Q: What does r²SCAN, for the best-conducting or the mean polarisation give for L21 ScPt2In (remark: above a zero of ε1 at 2.43 eV that is too damped to count)?
A: The ħω_p of the lowest plasmon (most conductive polarisation or polarisation average) is 12.52 eV.